Simulation summary

RPBE-D3//r2SCAN+rVV10 gives HfI4 adsorbed on amorphous SiO2 with 4.1 OH per nm² (coverage 0.69 per nm², intact) (remark: the same calculation in r2SCAN+rVV10 missed its lab check; one small patch, and a learned potential made the glass; the surface is metastable, as it has a lower form) an adsorption energy (negative if bound) of -0.99 eV.
RPBE-D3//r2SCAN+rVV10 gives MoCl₅ on Si(100)-(2×1) where every dimer carries one NH₂ on one atom and one H on the other, the NH₂ always on the same side of the row (non-dissociative adsorption, θ = 0.85 nm⁻²) (remark: not checked against measurements; partly dissociated, with a bond stretched by over 18%; a bond of the surface opens) an adsorption energy (negative if bound) of -1.51 eV.